Simulation summary

formula  symmetry  functional  ΔH$_{mix}$ relative to Ag$_{2}$GeS$_{2}$Te (Imm2) and Cu$_{2}$GeS$_{2}$Te (Imm2) [meV atom⁻¹]
AgCuGeS$_{2}$Te  P1, #1  PBE0-1/3+SOC  -0.812
Ag$_{3}$CuGe$_{2}$S$_{4}$Te$_{2}$  P1, #1  PBE0-1/3+SOC  3.006